Calculated properties

Within DFT (r2SCAN), P on N's site in beta-Si3N4 [P63/m] (charge +2, C3 symmetry) is found to have a P–N bond length at the defect of 1.849 angstrom and a net spin magnetic moment of 0 μ_B.